a-InGaZnO (In:Ga:Zn = 3:1:1), O atom (bonded to 3 In and 1 Zn; 3.73 Å from the defect) at an O vacancy holding one H (charge -1; as H on metal; the missing O was bonded to 2 In and 2 Zn; nearest metals Zn at 1.8 Å, Zn at 1.9 Å, In at 2.1 Å, In at 2.6 Å and Zn at 3.7 Å) | r²SCAN (remark: such values missed their lab check; a learned potential made the glass; it may ionize in a larger cell; metals trap two of the electrons, and in HSE06 such forms are almost never as stable as charge +1) | ¹⁷O quadrupolar coupling constant C_Q -1.38 MHz | quadrupolar asymmetry 0.67
amorphous In-Ga oxide (In:Ga = 2:1), O atom (bonded to 2 In and 1 Ga; to 2 In and 2 Ga without the defect; 3.00 Å from the defect) at two interstitial H from a split H2 (charge 0; as one H on metal and a hydroxyl; the metals nearest to either H are In at 1.8 Å, Ga at 2.6 Å, In at 2.7 Å, In at 2.7 Å and In at 2.8 Å) | r²SCAN (remark: such values missed their lab check; a learned potential made the glass; the sign means little, as η is near 1) | ¹⁷O quadrupolar coupling constant C_Q -3.94 MHz | quadrupolar asymmetry 0.95
a-InGaZnO (In:Ga:Zn = 3:2:1), O atom (bonded to 3 In; 2.95 Å from the defect) at an O vacancy holding one H (charge +1; as H on metal; the missing O was bonded to 1 In, 2 Ga and 1 Zn; nearest metals Ga at 1.9 Å, In at 2.4 Å, Zn at 2.5 Å, Ga at 2.6 Å and Ga at 3.5 Å) | r²SCAN (remark: such values missed their lab check; a learned potential made the glass) | ¹⁷O quadrupolar coupling constant C_Q 5.09 MHz | quadrupolar asymmetry 0.80
a-InGaZnO (In:Ga:Zn = 1:3:6), O atom (bonded to 2 Ga and 1 Zn; to 2 Ga and 2 Zn without the defect; 3.09 Å from the defect) at interstitial H (charge -1; as H on metal; nearest metals Zn at 1.6 Å, Zn at 1.8 Å, Ga at 2.5 Å, Zn at 3.1 Å and Zn at 3.3 Å) | LAK on r2SCAN geometries (remark: such values missed their lab check; a learned potential made the glass; usually not the lowest form at this charge) | ¹⁷O quadrupolar coupling constant C_Q -2.85 MHz
a-InGaZnO (In:Ga:Zn = 1:3:2), O atom (bonded to 1 Ga and 2 Zn at 1.83 to 1.92 Å), quenched sample no. 6, free of defects | LAK on r2SCAN geometries (remark: such values missed their lab check; a learned potential made the glass) | ¹⁷O quadrupolar coupling constant C_Q 3.99 MHz
a-InGaO (In:Ga = 1:5), O atom (bonded to 1 In and 2 Ga at 1.88 to 2.14 Å), quenched sample no. 7, free of defects | LAK on r2SCAN geometries (remark: such values missed their lab check; a learned potential made the glass) | ¹⁷O quadrupolar coupling constant C_Q 4.36 MHz
a-InGaZnO (In:Ga:Zn = 4:1:1), O atom (bonded to 3 In; 3.67 Å from the defect) at interstitial H (charge -1; as H on metal; nearest metals Ga at 1.6 Å, In at 2.0 Å, In at 3.1 Å, In at 3.3 Å and In at 3.4 Å) | HSE06 on r2SCAN geometries (remark: such values missed their lab check; a learned potential made the glass; usually not the lowest form at this charge; includes a lasting rearrangement of the glass) | ¹⁷O quadrupolar coupling constant C_Q 5.37 MHz
amorphous form of InGaZnO₄, O atom (bonded to 1 Ga and 3 Zn; to 1 Ga and 2 Zn without the defect; 2.62 Å from the defect) at an O vacancy with one H 4.1 Å away (charge -1; as H on metal; the missing O was bonded to 2 Ga and 1 Zn; the metals nearest to the vacant site are In at 2.0 Å, In at 2.1 Å, In at 2.4 Å, Ga at 2.8 Å and Ga at 3.5 Å) | LAK on r2SCAN geometries (remark: such values missed their lab check; a learned potential made the glass; it may ionize in a larger cell; metals trap two of the electrons, and in HSE06 such forms are almost never as stable as charge +1; the sign means little, as η is near 1) | ¹⁷O quadrupolar coupling constant C_Q -2.42 MHz